Computed values

Within GGA-PBEsol, SrHfO<sub>3</sub> perovskite with 1 Sr on Hf sites and 1 oxygen vacancy per 8 f.u. (most favorable arrangement found, cell and ions relaxed, space group P1, pseudo-cubic axes with a ≤ b ≤ c, monodomain fixed-strain response at 0 K) (remark: the same calculation in r2SCAN+rVV10 missed its lab check) is found to have a ⟨ε<sub>s</sub>⟩ of 29.3, a static dielectric constant along a of 28.3, a total (electronic + ionic) dielectric constant along b of 30.5 and an ε<sub>c</sub>(0) of 29.0.
Si-substituted ZrO<sub>2</sub> (monoclinic, P21/c) with a Si cation fraction of 6.25% (epitaxial constraint: polar phase (001), biaxial strain +3%, orientation of lowest energy for this phase, 1 SQS, Zr<sub>30</sub>Si<sub>2</sub>O<sub>64</sub>) was studied in GGA-PBEsol (remark: not checked against measurements), where its ⟨ε^S⟩, static relative permittivity equals 20.0, its static out-of-plane κ at fixed strain, long and twofold axes in the film plane equals 21.7, its one third of the trace of the optical dielectric tensor equals 5.16, its smallest principal component of the clamped static dielectric tensor equals 17.6, its median principal value of the static relative permittivity tensor, constant strain equals 20.8 and its largest principal static dielectric constant at fixed strain equals 21.8.
Within HSE06 hybrid DFT, tetragonal (P42/nmc) Hf<sub>0.5</sub>Zr<sub>0.5</sub>O<sub>2</sub> with uncompensated O vacancies on 4.69% of the O sites (zero stress, one Hf<sub>16</sub>Zr<sub>16</sub>O<sub>61</sub> special quasirandom structure (SQS)) (remark: the same calculation in r2SCAN+rVV10 missed its lab check) is found to have a ⟨ε^S⟩, static relative permittivity of 58.7, a smallest principal component of the clamped static dielectric tensor of 18.3, a median principal value of the static relative permittivity tensor, constant strain of 71.0 and a largest principal static dielectric constant at fixed strain of 86.9.
Within DFT-LDA, vacancy-compensated Sc-doped Pca2₁ ZrO<sub>2</sub>, Sc on 6.25% of cation sites and vacancies on 1.56% of O sites ((001) film, biaxial strain ε = -3%, one quasi-random cation arrangement in a Zr<sub>30</sub>Sc<sub>2</sub>O<sub>63</sub> cell) (remark: not checked against measurements) is found to have a ⟨ε^S⟩, static relative permittivity of 23.6, an ε<sub>zz</sub>^S (static, z along the film normal) of 27.9, a one third of the trace of the optical dielectric tensor of 5.46, a static dielectric constant along the long a axis at fixed strain of 19.4, a static dielectric tensor component ε<sub>22</sub> at constant strain of 23.6 and an ε<sub>c</sub> at fixed strain (static, polar axis) of 27.9.
Within HSE06 hybrid DFT, baddeleyite-type (P21/c) ZrO<sub>2</sub> with Ca substituting 3.12% of the cations, dopant-compensating vacancies on 1.56% of the O sites and additional uncompensated vacancies on 3.12% of the O sites (zero stress, one Zr<sub>31</sub>CaO<sub>61</sub> special quasirandom structure (SQS)) (remark: not checked against measurements; only r2SCAN+rVV10 found the lowest electronic state) is found to have a ⟨ε^S⟩, static relative permittivity of 20.5, a one third of the trace of the optical dielectric tensor of 5.19, a smallest principal component of the clamped static dielectric tensor of 16.5, a median principal value of the static relative permittivity tensor, constant strain of 20.9 and a largest principal static dielectric constant at fixed strain of 23.9.
Within DFT-LDA, HfO<sub>2</sub>, tetragonal, S.G. P42/nmc, cation sites 6.25% Gd and 6.25% Ta (zero stress, one Hf<sub>28</sub>Gd<sub>2</sub>Ta<sub>2</sub>O<sub>64</sub> special quasirandom structure (SQS)) (remark: the same calculation in r2SCAN+rVV10 missed its lab check; the tetragonal cell is distorted, and is tetragonal only on average; functionals disagree widely) is found to have a ⟨ε^S⟩, static relative permittivity of 28.8, a smallest principal component of the clamped static dielectric tensor of 24.9, a median principal value of the static relative permittivity tensor, constant strain of 28.5 and a largest principal static dielectric constant at fixed strain of 32.9.
Pca2_1 Hf<sub>0.5</sub>Zr<sub>0.5</sub>O<sub>2</sub>:(Al,Gd) with 6.25% Al and 6.25% Gd on the cation sublattice and 3.12% charge-compensating V_O on the O sublattice (zero stress, one Hf<sub>14</sub>Zr<sub>14</sub>Al<sub>2</sub>Gd<sub>2</sub>O<sub>62</sub> special quasirandom structure (SQS)) was studied in r2SCAN+rVV10 (remark: linear only in small fields), where its ⟨ε^S⟩, static relative permittivity equals 29.3, its static dielectric constant along the long a axis at fixed strain equals 20.6, its static dielectric tensor component ε<sub>22</sub> at constant strain equals 27.2 and its ε<sub>c</sub> at fixed strain (static, polar axis) equals 40.3.
monoclinic HfO<sub>2</sub>, space group P21/c, doped with barium (3.12% of cation sites) and containing 1.56% compensating oxygen vacancies (epitaxial constraint: polar phase (001), biaxial strain 0%, orientation of lowest energy for this phase, 1 SQS, Hf<sub>31</sub>BaO<sub>63</sub>) was studied in r2SCAN meta-GGA (remark: not checked against measurements), where its ⟨ε^S⟩, static relative permittivity equals 18.1, its static ε^S<sub>33</sub> in the film frame, long axis along the normal and twofold axis in the plane equals 15.6, its one third of the trace of the optical dielectric tensor equals 4.56, its smallest principal component of the clamped static dielectric tensor equals 15.1, its median principal value of the static relative permittivity tensor, constant strain equals 19.4 and its largest principal static dielectric constant at fixed strain equals 19.8.
Within r2SCAN meta-GGA, Ge-substituted ZrO<sub>2</sub> (monoclinic, P21/c) with a Ge cation fraction of 6.25% (epitaxial constraint: polar phase (111), biaxial strain +2%, orientation of lowest energy for this phase, 1 SQS, Zr<sub>30</sub>Ge<sub>2</sub>O<sub>64</sub>) (remark: not checked against measurements) is found to have a ⟨ε^S⟩, static relative permittivity of 21.5, a clamped out-of-plane static dielectric constant, long axis tilted ~55° and 2-fold axis ~55° from the film normal, the normal lying within the obtuse angle of 21.8, a one third of the trace of the optical dielectric tensor of 4.96, a smallest principal component of the clamped static dielectric tensor of 17.7, a median principal value of the static relative permittivity tensor, constant strain of 22.8 and a largest principal static dielectric constant at fixed strain of 24.0.
Within r2SCAN+rVV10 with PBEsol's Born charges and ε∞, rutile TiO2 with 1 Mg for Ti and 1 O vacancy in 8 formula units (lowest arrangement found, (001) film at +2% biaxial strain, space group Cm, the ideal rutile cell's axes a ≤ b, single domain at 0 K and fixed strain) (remark: this method missed its lab check; functionals disagree on whether it's polar; the cell is polar, so this may be a frozen ferroelectric's response; undoped rutile TiO2 comes out much too soft) is found to have a ⟨ε<sub>s</sub>⟩ of 96.5, a static out-of-plane permittivity of 114, a static dielectric constant along a of 87.6, a total (electronic + ionic) dielectric constant along b of 87.6 and an ε<sub>c</sub>(0) of 114.
perovskite SrTiO<sub>3</sub> with 2 La substituting for Sr and 1 Sr vacancy per 8 formula units (lowest arrangement found, stress-free, space group P-4m2, pseudocubic axes a ≤ b ≤ c, single domain at 0 K and fixed strain) was studied in r2SCAN+rVV10 with PBEsol's Born charges and ε∞ (remark: this method missed its lab check; a very soft mode makes the permittivity uncertain along one axis; functionals disagree over twofold along one direction; omits the quantum motion that keeps real SrTiO3 non-polar), where its ⟨ε<sub>s</sub>⟩ equals 477, its static dielectric constant along a equals 457, its total (electronic + ionic) dielectric constant along b equals 457 and its ε<sub>c</sub>(0) equals 520.
Within r2SCAN meta-GGA, vacancy-compensated Y-doped Pca2₁ Hf<sub>0.5</sub>Zr<sub>0.5</sub>O<sub>2</sub>, Y on 6.25% of cation sites and vacancies on 1.56% of O sites ((001) film, biaxial strain ε = -2%, one quasi-random cation arrangement in a Hf<sub>15</sub>Zr<sub>15</sub>Y<sub>2</sub>O<sub>63</sub> cell) (remark: not checked against measurements) is found to have a ⟨ε^S⟩, static relative permittivity of 22.0, an ε<sub>zz</sub>^S (static, z along the film normal) of 24.6, a one third of the trace of the optical dielectric tensor of 4.81, a static dielectric constant along the long a axis at fixed strain of 19.0, a static dielectric tensor component ε<sub>22</sub> at constant strain of 22.5 and an ε<sub>c</sub> at fixed strain (static, polar axis) of 24.6.
HfO<sub>2</sub>, tetragonal, S.G. P42/nmc, cation sites 3.12% Gd and 3.12% Nb (zero stress, one Hf<sub>30</sub>GdNbO<sub>64</sub> special quasirandom structure (SQS)) was studied in GGA-PBEsol (remark: the same calculation in r2SCAN+rVV10 missed its lab check), where its ⟨ε^S⟩, static relative permittivity equals 77.8, its smallest principal component of the clamped static dielectric tensor equals 19.0, its median principal value of the static relative permittivity tensor, constant strain equals 98.8 and its largest principal static dielectric constant at fixed strain equals 115.7.
Within r2SCAN meta-GGA, tetragonal P42/nmc Hf<sub>0.25</sub>Zr<sub>0.75</sub>O<sub>2</sub> with Ce substituting 6.25% of the cations (zero stress, one Zr<sub>23</sub>Hf<sub>7</sub>Ce<sub>2</sub>O<sub>64</sub> special quasirandom structure (SQS)) (remark: the same calculation in r2SCAN+rVV10 missed its lab check) is found to have a ⟨ε^S⟩, static relative permittivity of 65.1, a smallest principal component of the clamped static dielectric tensor of 19.3, a median principal value of the static relative permittivity tensor, constant strain of 86.0 and a largest principal static dielectric constant at fixed strain of 89.9.
Within DFT-LDA, P42/nmc-phase Hf<sub>0.5</sub>Zr<sub>0.5</sub>O<sub>2</sub> whose cation sites are 6.25% B and whose O sites are 1.56% vacant, the vacancies compensating the dopant (zero stress, one Hf<sub>15</sub>Zr<sub>15</sub>B<sub>2</sub>O<sub>63</sub> special quasirandom structure (SQS)) (remark: the same calculation in r2SCAN+rVV10 missed its lab check; the tetragonal cell is distorted, and is tetragonal only on average) is found to have a ⟨ε^S⟩, static relative permittivity of 33.6, a smallest principal component of the clamped static dielectric tensor of 27.5, a median principal value of the static relative permittivity tensor, constant strain of 29.6 and a largest principal static dielectric constant at fixed strain of 43.7.
vacancy-compensated B-doped Pca2₁ HfO<sub>2</sub>, B on 12.5% of cation sites and vacancies on 3.12% of O sites (zero stress, one Hf<sub>28</sub>B<sub>4</sub>O<sub>62</sub> special quasirandom structure (SQS)) was studied in DFT-LDA, where its ⟨ε^S⟩, static relative permittivity equals 19.8, its static dielectric constant along the long a axis at fixed strain equals 17.5, its static dielectric tensor component ε<sub>22</sub> at constant strain equals 20.1 and its ε<sub>c</sub> at fixed strain (static, polar axis) equals 21.9.
tetragonal (P42/nmc) HfO2 with N on 3.12% of the anion sites and compensating vacancies on 1.56% of the O sites (clamped to the polar phase's (111) plane at 0% biaxial strain, in its own lowest orientation, Hf32O61N2 cell) was studied in r2SCAN+rVV10 (remark: this method missed its lab check; the tetragonal cell is distorted, and is tetragonal only on average), where its ⟨ε^S⟩, static relative permittivity equals 38.6, its zero-frequency out-of-plane permittivity, strain-clamped, with the fourfold axis roughly 55° from the film normal equals 33.4, its smallest principal component of the clamped static dielectric tensor equals 19.3, its median principal value of the static relative permittivity tensor, constant strain equals 40.2 and its largest principal static dielectric constant at fixed strain equals 56.2.
tetragonal P42/nmc ZrO<sub>2</sub> with Sn substituting 37.5% of the cations (zero stress, one Zr<sub>20</sub>Sn<sub>12</sub>O<sub>64</sub> special quasirandom structure (SQS)) was studied in DFT-LDA (remark: the same calculation in r2SCAN+rVV10 missed its lab check; functionals disagree widely), where its ⟨ε^S⟩, static relative permittivity equals 36.8, its smallest principal component of the clamped static dielectric tensor equals 18.3, its median principal value of the static relative permittivity tensor, constant strain equals 37.4 and its largest principal static dielectric constant at fixed strain equals 54.6.
a perovskite SrHfO<sub>3</sub> supercell of 8 formula units with 1 Hf replaced by Mg and another 2 by Nb (lowest arrangement found, stress-free, space group P-1, pseudocubic axes a ≤ b ≤ c, single domain at 0 K and fixed strain) was studied in GGA-PBEsol (remark: the same calculation in r2SCAN+rVV10 missed its lab check), where its ⟨ε<sub>s</sub>⟩ equals 38.3, its static dielectric constant along a equals 40.6, its total (electronic + ionic) dielectric constant along b equals 38.6 and its ε<sub>c</sub>(0) equals 35.7.
Within r2SCAN+rVV10, Pca2_1 ZrO<sub>2</sub>:(Gd,Ge) with 12.5% Gd and 6.25% Ge on the cation sublattice and 3.12% charge-compensating V_O on the O sublattice (zero stress, one Zr<sub>26</sub>Gd<sub>4</sub>Ge<sub>2</sub>O<sub>62</sub> special quasirandom structure (SQS)) (remark: the polar phase is strongly distorted) is found to have a ⟨ε^S⟩, static relative permittivity of 31.5, a static dielectric constant along the long a axis at fixed strain of 21.7, a static dielectric tensor component ε<sub>22</sub> at constant strain of 28.2 and an ε<sub>c</sub> at fixed strain (static, polar axis) of 44.7.
Within GGA-PBEsol, Hf-alloyed anatase TiO<sub>2</sub> with 1 Hf on the Ti sublattice per 8 formula units ((001) film at +2% biaxial strain, space group P2, the ideal anatase cell's axes a ≤ b, single domain at 0 K and fixed strain) (remark: the same calculation in r2SCAN+rVV10 missed its lab check; the cell is polar, so this may be a frozen ferroelectric's response) is found to have a ⟨ε<sub>s</sub>⟩ of 75.6, a static out-of-plane permittivity of 34.5, a static dielectric constant along a of 96.1, a total (electronic + ionic) dielectric constant along b of 96.1 and an ε<sub>c</sub>(0) of 34.6.
Er-doped, O-deficient anatase TiO<sub>2</sub> (2 Er_Ti + 1 V_O in 12 f.u.) (lowest in energy of the arrangements tried, relaxed to σ<sub>ij</sub> = 0, P1 space group, ideal anatase frame with a ≤ b, one domain, fixed-strain response at 0 K) was studied in DFT-LDA (remark: the same calculation in r2SCAN+rVV10 missed its lab check), where its ⟨ε<sub>s</sub>⟩ equals 34.2, its static dielectric constant along a equals 45.5, its total (electronic + ionic) dielectric constant along b equals 36.2 and its ε<sub>c</sub>(0) equals 21.0.
monoclinic HfO<sub>2</sub>, space group P21/c, doped with lanthanum (6.25% of cation sites) and containing 1.56% compensating oxygen vacancies (epitaxial constraint: polar phase (111), biaxial strain +1%, orientation of lowest energy for this phase, 1 SQS, Hf<sub>30</sub>La<sub>2</sub>O<sub>63</sub>) was studied in DFT-LDA (remark: not checked against measurements), where its ⟨ε^S⟩, static relative permittivity equals 19.1, its clamped out-of-plane static dielectric constant, long axis tilted ~55° and 2-fold axis ~55° from the film normal, the normal lying within the obtuse angle equals 20.1, its one third of the trace of the optical dielectric tensor equals 5.16, its smallest principal component of the clamped static dielectric tensor equals 16.8, its median principal value of the static relative permittivity tensor, constant strain equals 19.6 and its largest principal static dielectric constant at fixed strain equals 20.8.
monoclinic ZrO<sub>2</sub>, space group P21/c, doped with gadolinium (6.25% of cation sites) and containing 1.56% compensating oxygen vacancies (epitaxial constraint: polar phase (001), biaxial strain -3%, orientation of lowest energy for this phase, 1 SQS, Zr<sub>30</sub>Gd<sub>2</sub>O<sub>63</sub>) was studied in GGA-PBEsol (remark: not checked against measurements), where its ⟨ε^S⟩, static relative permittivity equals 19.3, its static ε^S<sub>33</sub> in the film frame, long axis along the normal and twofold axis in the plane equals 16.9, its one third of the trace of the optical dielectric tensor equals 5.23, its smallest principal component of the clamped static dielectric tensor equals 16.8, its median principal value of the static relative permittivity tensor, constant strain equals 19.8 and its largest principal static dielectric constant at fixed strain equals 21.3.